HSE06+D3 run on Sc2CF2 [#164], two-dimensional structure, 4 layers finished: ionisation energy = 5.4 eV
r²SCAN+rVV10 run on CrOCl [#59], two-dimensional structure, 2 layers finished: ionisation energy = 6.4 eV
HSE06 run on TiMo4S8Se2, two-dimensional structure (remark: doubtful) finished: ionisation energy = 6.0 eV
r²SCAN+rVV10 run on Rb2NiSb2(100) slab [#63], 7.3 Å film finished: ionisation energy = 2.4 eV